optB88-vdW//rev-vdW-DF2 gives CHC(O)CHC(O)O_ads on rhodium (100) (remark: the same calculation in rev-vdW-DF2 missed its lab check) an energy of formation from CH4(g), H2O(g) and H2(g) of 4.54 eV. PBEsol on HSE06 geometries predicts that Sc on Hf's site next to Zr on Hf's site in HfO2 (Pca21) (charge 0, spin 1/2, about C1 symmetry, nucleus: Sc with 7 O at 2.11 to 2.30 Å, part of the defect, 2.16 Å from the atom with the most spin) (remark: the electron may be partly the host's own) has a N↑ − N↓ in the atom's Voronoi cell of -0.010 electrons. rev-vdW-DF2//r²SCAN+rVV10 gives the reaction Al* + 3 HCl(g) + THF(g) → Al vacancy holding 3 H + AlCl3(THF)(g) at a top Al atom (originally bonded to 3 O) on bare α-Al2O3(0001) (1.37 nm² cell) (remark: not checked against measurements) an overall reaction energy per atom removed of -2.70 eV. r²SCAN on HSE06 geometries gives a Pd atom occupying a Zr lattice site (Pd_{Zr}) in baddeleyite (ZrO2) (charge -1, spin 1/2, about C1 symmetry, nucleus: O with 2 Zr at 2.00 to 2.08 Å and 1 Pd at 2.24 Å, 2.24 Å from the atom with the most spin) (remark: in a test radical the isotropic part was over 25% off the all-electron value) an a_iso(¹⁷O) of -92.2 MHz and an anisotropic part b of the ¹⁷O hyperfine interaction (A∥ = a_iso + 2b) of -20.2 MHz. DFT (r2SCAN) gives a Ga atom (neighbours O at 1.83, 1.85 and 1.90 Å; H at 1.57 Å; nearest metal Ga at 3.04 Å; 1.57 Å from the defect) at an O vacancy holding one H (charge -1; as H on metal; the missing O was bonded to 2 In and 2 Ga; nearest metals In at 1.9 Å, Ga at 1.9 Å, Ga at 2.1 Å, In at 2.6 Å and Ga at 3.5 Å) in non-crystalline In-Ga oxide of metal composition In:Ga = 2:1 (remark: not checked against measurements; a learned potential made the glass; metals trap two of the electrons, and in HSE06 such forms are almost never as stable as charge +1; without the cell's charged background, about 0.2 eV higher per unit of positive charge; with the core hole its sign may differ) an initial-state Ga 1s binding energy relative to the average for gallium in the defect-free film of 0.27 eV and an initial-state Ga 1s core-level shift (CLS) from the same atom's binding energy in the pristine structure of -0.23 eV. LAK on r²SCAN geometries predicts that an O atom (bonded to 2 Ga and 1 Zn; 2.92 Å from the defect) at an O vacancy (charge +2; the missing O was bonded to 2 Ga and 1 Zn; nearest metals Ga at 2.0 Å, Ga at 2.4 Å, Zn at 2.7 Å, Ga at 3.5 Å and Ga at 3.7 Å) in non-crystalline Ga-Zn oxide of metal composition Ga:Zn = 1:1 (remark: such values missed their lab check; a learned potential made the glass) has a ¹⁷O NMR quadrupolar coupling parameter C_Q of 4.41 MHz. r²SCAN ΔSCF gives a Zn atom (neighbours O at 2.02, 2.03, 2.05, 2.08 and 2.12 Å; nearest metal Zn at 2.92 Å; 3.69 Å from the defect) at interstitial H (charge +1; as a hydroxyl; nearest metals In at 2.7 Å, Zn at 2.7 Å, In at 2.8 Å, In at 2.9 Å and In at 3.2 Å) in non-crystalline In-Zn oxide of metal composition In:Zn = 5:1 (remark: not checked against measurements; a learned potential made the glass; includes a lasting rearrangement of the glass; without the cell's charged background, about 0.2 eV higher per unit of positive charge) a XPS chemical shift ΔE_b of the Zn 2p level relative to its mean in the defect-free film of -0.36 eV. ωB97M-V//ωB97X-D3(BJ) gives the gas-phase dissociation MgCp(iPr)⁺ → Mg(iPr) + Cp⁺ (remark: not checked against measurements) an energy of dissociation at 0 K of 4.63 eV. PBEsol ΔSCF on HSE06 geometries gives an O atom (bonded to 1 H at 0.98 Å, 1 Si at 1.67 Å and 1 Zn at 2.13 Å; bonded to the added H; 0.1 Å into the amorphous InGaZnO4 from the interface) at an O vacancy with added H (charge +3; 0.6 Å into the amorphous InGaZnO4 from the interface) in a stack of a-SiO2-coated a-InGaZnO4 (model structure 2) (remark: atoms' shifts narrowly missed their lab check; one small model of the interface; includes a wider rearrangement of the stack; atoms move off their sites; the passivant doesn't stay bonded at the defect) an O 1s core-level shift relative to the same atom in the defect-free structure of 2.94 eV, an initial-state contribution to the O 1s core-level shift relative to the same atom without the defect of 2.33 eV and a screening part of the defect-induced O 1s core-level shift (same atom, with vs. without the defect) of 0.61 eV. DFT-PBEsol predicts that the (31-44) twin boundary in hcp Ti (remark: not checked against measurements; may depend on the cell's size) has a work of separation of the interface of 3.72 J/m2. DFT (r2SCAN) predicts that an ordered alloy with P on 1 of 16 Mo sites in Mo (Im-3m) (neutral Mo15P cell of symmetry Pm-3m, in tension along [100], other stresses relaxed) has an ε_trans along [010] at ε_axial = +15% of -4.7 %. DFT (r2SCAN) gives an O atom (bonded to 1 Ga and 3 Zn at 1.84 to 2.07 Å) in amorphous Ga-Zn oxide (Ga:Zn = 1:5) (defect-free, quenched sample 4) (remark: such values missed their lab check; a learned potential made the glass) a ¹⁷O NMR quadrupolar coupling parameter C_Q of 2.99 MHz and an asymmetry η_Q of the quadrupole coupling tensor of 0.71. r²SCAN ΔSCF on r²SCAN+rVV10 geometries gives a C atom (bonded to H and 2 C, and to Ru of the surface) of intact adsorbed (2,4-dimethylpentadienyl)(ethylcyclopentadienyl)ruthenium on clean (110) surface of RuAl (coverage 1.00 per nm²) (remark: its lab check passed, but had no case like this; partly dissociated, with a bond stretched by over 18%) an E_B(C 1s) (E_F = 0, calibrated to one experimental line) of 284.12 eV. DD-r²SCAN gives a Cu atom occupying a Ge lattice site (Cu_{Ge}) in rutile GeO2 (net spin 3 μB at charge 0 and 2 μB at charge -1) (remark: such values missed their lab check) a ħω_eff, charge state q = 0, along the 0/-1 configuration coordinate of 38 meV, a lattice relaxation energy in charge state -1, starting from the relaxed structure of charge state 0 of 1.27 eV, a S_HR in charge state -1, from the geometry of charge state 0 of 26, a ħω_eff, charge state q = -1, along the 0/-1 configuration coordinate of 42 meV and a free-to-bound emission linewidth at 0 K (electron capture in charge state 0) of 0.59 eV. DFT-PBEsol gives Mo randomly substituted for Al in CuAl2 (I4/mcm, tetragonal) (6.2 per 100 lattice sites, or 9% of the Al sites) a density of states at the Fermi level of 0.38 states/(eV atom). PBE0-D3(BJ)//ωB97X-D3(BJ) gives gaseous AuCl (name: gold monochloride) an adiabatic electron affinity (AEA) of 2.11 eV.